Calculated properties

Formula, Space group, Method, Lowest optical phonon at the zone centre (negative if imaginary) [cm⁻¹]
BiPd, "P63/mmc, no. 194", GGA-PBEsol, 91.64